With transition-state theory on HSE06-D3(BJ)//r2SCAN+rVV10, we obtain for the reaction O-H* + Hf(NMe2)4 → O-Hf(NMe2)3* + HNMe2 (Hf(NMe2)4 = tetrakis(dimethylamido)hafnium) at a full inhibitor layer of isopropanol (bound by iPrOH + OH* → C3H7O* + H2O; 5.0 per nm²), less one molecule per cell, on OH-terminated amorphous HfO2 (6.7 OH nm⁻²) (A = 1.19 nm², P = 10 Pa) (remark: not checked against measurements; one patch of a glass that a learned potential made; with estimated vibrations) a log10 of the net rate per site in s⁻¹, ignoring competing reactions (150 °C) of -28.6, a log10 of the net rate per site in s⁻¹, ignoring competing reactions (250 °C) of -24.2 and a log10 of the net rate per site in s⁻¹, ignoring competing reactions (350 °C) of -21.2.